3C-carborundum, Si(i) defect, 3C polytype, charge +2, spin 1, about C3v symmetry, nucleus: Si with 4 C at 1.81 to 2.00 Å and 1 Si at 2.40 Å, 2.4 Å from the atom with the most spin, mean of 3 alike
functional: HSE06
remark: the ground state is unsure; the cell is far too small for this state; the isotropic part lacks core polarization
²⁹Si HFC Axx (principal value of smallest magnitude): -2.22 MHz
intermediate-magnitude principal value of the ²⁹Si hyperfine tensor: -2.77 MHz
largest-magnitude principal value of the ²⁹Si hyperfine tensor: -7.82 MHz

elemental silicon, S(Si)-H(i) complex, charge 0, spin 1/2, about C3v symmetry, nucleus: Si with 4 Si at 2.35 to 2.36 Å, 5.88 Å from the atom with the most spin, mean of 3 alike
functional: HSE06
remark: the cell is far too small for this state; the isotropic part lacks core polarization
²⁹Si HFC Axx (principal value of smallest magnitude): -17.9 MHz
intermediate-magnitude principal value of the ²⁹Si hyperfine tensor: -18.0 MHz
largest-magnitude principal value of the ²⁹Si hyperfine tensor: -18.9 MHz